v2-sregTM run on Zr3Ga7 in C2/m, No. 12, (100) surface plane, 15.0 Å thick finished: density of states within about 0.2 eV of the Fermi level = 0.406 states/eV per atom